compound & space group & theory & result \\
\hline
K2 O2 Se1 Ti1 & C2/c, monoclinic & r²SCAN & electron effective mass 1.90 electron masses \\
Ac1 Ba2 Nb1 O6 & R$\bar{3}$, rhombohedral & r²SCAN & electron mass (in the ab plane) 0.97 m_e; electron mass (along c) 0.92 m_e \\